{"compound": "Ti7Rh", "space_group": "Immm", "method": "r2SCAN+D3(BJ)+SOC", "density of states within about 0.2 eV of the Fermi level [states/eV per atom]": 1.228}
{"compound": "LaIrRhAs2 (lanthanum iridium rhodium arsenide)", "space_group": "P4/nmm, #129", "system": "(1 0 0) slab, d_slab = 4.3 Å", "method": "HSE06", "remark": "doubtful", "work function [eV]": 3.76}
{"compound": "CsY2F7 (cesium yttrium fluoride)", "space_group": "Cmmm, #65", "system": "neutral vacancy on the fluorine sublattice (V_F) (site 2 of 3), 40-atom supercell, referenced to the pure elements", "method": "N12", "remark": "doubtful: it includes the strain energy of another functional's geometry", "formation energy [eV]": 7.17}
{"compound": "Y4AsP2", "space_group": "P21/m", "system": "Lu substituting for Y (next to 4 P), 1 in 16", "method": "PET-MAD-S 1.6 (machine-learned potential)", "substitution energy [eV]": 0.27}
{"compound": "RbSmSe2 (rubidium samarium selenide)", "space_group": "R-3m, #166", "system": "(11-20) slab, d_slab = 4.3 Å", "method": "r2SCAN", "surface energy [J/m2]": 0.41}
{"compound": "BaPdTe (barium palladium telluride)", "system": "(110)-cut slab, around 11 Å in thickness, indices relative to the ordered structure's axes", "method": "HSE06", "theoretical band gap [eV]": 1.11}
{"compound": "ScIr2NiB (scandium iridium nickel boride)", "space_group": "P4/mmm, #123", "system": "neutral nickel antisite on the iridium site (Ni_Ir), 30-atom supercell", "method": "MGGAC", "density of states within about 0.4 eV of the Fermi level [states/eV per atom]": 0.295}
{"compound": "scheelite-type YVO4(1 0 1)", "system": "d_slab = 9.1 Å", "method": "N12", "ionization energy [eV]": 5.92}
{"compound": "ordered Nb2CSi0.5Ge0.5", "space_group": "P-6m2, #187", "method": "PBEsol", "lowest optical phonon at the zone centre (negative if imaginary) [cm⁻¹]": 106.1}
{"compound": "La5IrGa2 intermetallic", "space_group": "Pbam, #55", "system": "(1 0 0) slab, d_slab = 19.8 Å", "method": "rev-vdW-DF2", "density of states within about 0.2 eV of the Fermi level [states/eV per atom]": 1.072}
{"compound": "Br5 Sb1 Sr4", "space_group": "C2/m, #12", "method": "PBEsol", "formation energy [eV/atom]": -1.98}
{"compound": "UCd2O5 (uranium cadmium oxide)", "space_group": "C2/c, #15", "system": "neutral interstitial uranium (U_i), 32-atom supercell", "method": "r2SCANh", "theoretical gap between filled and empty levels [eV]": 1.053, "net spin moment of the cell [μB]": 6, "largest spin moment on one atom [μB]": 1.346}
{"compound": "Cu1 Fe1 Sb2 Te2", "space_group": "Pmc2_1, #26", "method": "PET-OMat-S (machine-learned potential)", "remark": "not the ground state", "volume [Å³/atom]": 29.6}
{"compound": "Ni2 O5 P1", "space_group": "Fddd, #70", "system": "neutral hydrogen at an interstitial site (H_i), 32-atom supercell, referenced to the pure elements", "method": "LDA", "remark": "doubtful: it includes the strain energy of another functional's geometry", "formation energy [eV]": -0.49}
{"compound": "ZrIrCoZn intermetallic", "space_group": "F-43m, #216", "system": "(1 1 0) slab, d_slab = 6.5 Å", "method": "MS-PBEl", "density of states within about 0.2 eV of the Fermi level [states/eV per atom]": 0.877}
{"compound": "ordered In0.2Ga0.8P0.2As0.8", "space_group": "R3m, #160", "method": "PBEsol", "lowest optical phonon at the zone centre (negative if imaginary) [cm⁻¹]": 36.95}
{"compound": "La1 Nb1 O1 P1(1 0 0)", "space_group": "P4/nmm, #129", "system": "d_slab = 10.0 Å", "method": "HSE06", "remark": "doubtful: it includes the strain energy of another functional's geometry", "surface energy [J/m2]": 1.44}
{"compound": "NbNiAl2 intermetallic", "space_group": "I-4m2, #119", "system": "(1 0 0) slab, d_slab = 3.8 Å", "method": "PBEsol", "theoretical band gap [eV]": 0.00}
{"compound": "MoAlN2 (molybdenum aluminum nitride)", "space_group": "P3m1, #156", "method": "AM05", "density of states within about 0.4 eV of the Fermi level [states/eV per atom]": 0.621}
{"compound": "Pd5Sn7", "space_group": "I4mm", "method": "SCAN", "density of states within about 0.4 eV of the Fermi level [states/eV per atom]": 0.350}
{"compound": "MgZr2In5 intermetallic", "space_group": "Pbam, #55", "method": "r2SCAN", "density of states within about 0.4 eV of the Fermi level [states/eV per atom]": 0.391}
{"compound": "Pb2SnS3 (lead tin sulfide)", "space_group": "Immm, #71", "system": "(1 0 0) slab, d_slab = 4.1 Å", "method": "TASK", "ionization energy [eV]": 4.92}
{"compound": "AgZnPO4", "space_group": "I-4", "system": "Sb substituting for P, 1 in 5", "method": "r2SCANh", "theoretical widest gap near the Fermi level [eV]": 2.697, "theoretical gap between filled and empty levels [eV]": 2.697}
{"compound": "Ti8Ni2CuAg", "space_group": "I4/mmm", "method": "EAM (force field)", "bulk modulus [GPa]": 104}
{"compound": "BaAgSb (barium silver antimonide)", "space_group": "I4_1md, #109", "system": "(1 0 0) slab, d_slab = 4.7 Å", "method": "HSE06", "electron affinity [eV]": 1.50}
{"compound": "AmOCl", "space_group": "P4/nmm", "method": "HSEsol", "net magnetic moment [μB/atom]": 2.00}
{"compound": "SrAg4Ge2 (strontium silver germanide)", "space_group": "Cmmm, #65", "system": "(1 0 0) slab, d_slab = 11.0 Å", "method": "HISS", "remark": "doubtful: it includes the strain energy of another functional's geometry", "surface energy [J/m2]": 0.96}
{"compound": "Ge3 Si4 Sn7", "space_group": "P1, #1", "system": "neutral vacancy on the germanium sublattice (V_Ge) (site 1 of 3), 42-atom supercell, referenced to the pure elements", "method": "OFR2", "remark": "doubtful: it includes the strain energy of another functional's geometry", "formation energy [eV]": 2.20}
{"compound": "Pb2SeTe", "space_group": "R3m", "system": "Sb substituting for Se, 1 in 7", "method": "PBEsol", "substitution energy [eV]": 1.52}
{"compound": "La4RhIn intermetallic", "space_group": "C2/c, #15", "system": "cadmium incorporated on the indium sublattice (Cd_In), 1 out of 4", "method": "mBEEF", "remark": "doubtful: it includes the strain energy of another functional's geometry", "substitution energy [eV]": 0.60}
{"compound": "Sc4Au2AgGa intermetallic", "space_group": "R-3m, #166", "method": "r2SCAN", "lattice constant a [Å]": 4.784, "lattice constant c [Å]": 23.47}
{"compound": "CoPt3 intermetallic", "space_group": "R-3m, #166", "system": "(11-20) slab, d_slab = 5.4 Å", "method": "PBEsol+DMFT", "largest lasting moment of a d shell in the paramagnet [μB]": 1.787, "largest instantaneous moment of a d shell [μB]": 2.011}